Task: estimate the HISS result for a tungsten atom occupying a hafnium lattice site paired with a hydrogen interstitial in HfO$_{4}$Zr (Pc, No. 7) (μ$_{tot}$(q = 0) = 1 μB, μ$_{tot}$(q = -1) = 2 μB, q = -1 in a metastable atomic configuration) (remark: the carrier changes its orbital on the way; one vibration describes it poorly; the host also self-traps holes; such barriers missed their lab check, and real ones can be far lower).
Answer: nonradiative hole capture barrier in the Marcus approximation, charge state -1 before capture 1.47 eV